Calculated properties

| Compound | Space group | Theory | Result |
|---|---|---|---|
| tetragonal Ir4Hg3Si | I4/mmm | HSE06 hybrid DFT | electronic density of states near the Fermi level (within about 0.2 eV) 0.376 states/eV per atom |
| trigonal TiSnVS6 | P-31c | MS-PBEl | largest atomic spin magnetic moment 1.166 μ_B |